When interstitial O near the interface of SiO2 on Si0.75Ge0.25(001) strained to Si (2.4 Å into the amorphous SiO2 from interface 1, bonded to 2 Si at charge 0, bonded to 2 Si at charge -2) is calculated with HISS (remark: one site in one model; shallow levels aren't counted; the defect moves or rebonds away from this site; its depth differs with its charge), the energetically favoured charge state with E_F at the top of the Si0.75Ge0.25 valence band is 0.00 e and the lowest-energy charge state with the Fermi level at the Si0.75Ge0.25 CBM is -2 e. We ran hybrid DFT (HSE06) on a Ge vacancy near the interface of pseudomorphic Si on Si0.75Ge0.25(001) (7.5 Å into the Si0.75Ge0.25 from interface 1, at a site bonded to 2 Ge + 2 Si) (remark: one site in one model; shallow levels aren't counted; a nearby site is lower; a lower state of another sort isn't counted; includes a wider rearrangement of the stack) and found that its energetically favoured charge state with E_F at the top of the Si0.75Ge0.25 valence band is 1 e and its lowest-energy charge state with the Fermi level at the Si0.75Ge0.25 CBM is -2 e.